We ran PBE on Hf$_2$Pd in I4/mmm, tetragonal and found that its shear modulus is 55 GPa and its Young's modulus is 146 GPa.
When LiCd2FeTe4 in Pm is calculated with r²SCAN+rVV10, the calculated least direct gap is 0.78 eV.